Task: estimate the r²SCAN+rVV10 result for CsYHgSe3 (Cmcm).
Answer: electron density-of-states effective mass 0.29 m₀, electron effective mass in the lightest direction 0.24 m₀, effective electron mass m_n* in the direction of largest mass 0.49 m₀, vertical energy gap from the conduction band edge to the next band up 0.87 eV, valence-band DOS effective mass 1.06 m₀ and hole effective mass in the lightest direction 0.29 m₀

Task: estimate the r2SCAN result for defect chalcopyrite HgGa₂Se₄.
Answer: electron density-of-states effective mass 0.15 m₀, electron effective mass in the lightest direction 0.13 m₀, effective electron mass m_n* in the direction of largest mass 0.21 m₀, vertical energy gap from the conduction band edge to the next band up 1.78 eV, valence-band DOS effective mass 1.59 m₀ and hole effective mass in the lightest direction 0.82 m₀